Computed values

Q: What does r2SCAN+rVV10 give for the etch step (*Si)3SiF + H2O(g) → (*Si)3Si(OH) + HF(g) (H2O replacing F) on slab of Si(111) whose top-layer atoms are each capped with one F (1.15 nm² supercell)?
A: The vibrational zero-point correction to ΔE‡ with respect to the pre-reaction adsorption complex is -0.06 eV, the ΔZPE (separated reactants → TS) is 0.01 eV, the ZPE correction to the reactant adsorption energy is 0.07 eV and the ZPE contribution to the overall reaction energy (reactants and products both separated) is -0.03 eV.

Q: What does r2SCAN+rVV10 give for the reaction O-BCl2* + H → O-BCl* + HCl (ligand's removal by a hydrogen atom; following O-H* + BCl3 → O-BCl2* + HCl; the grafted B is bonded to one O of the surface) on SiO₂(101) surface (α-cristobalite) bearing 4.9 OH/nm² as single silanols (surface cell area 1.63 nm²)?
A: The ΔE_ZPE of the intrinsic activation barrier (adsorbed state → TS) is 0.05 eV, the ZPE(TS) − ZPE(separated reactants) is 0.08 eV, the zero-point energy correction to the adsorption energy before reaction is 0.03 eV and the ΔE_ZPE of the overall reaction, from separated reactants to separated products is 0.10 eV.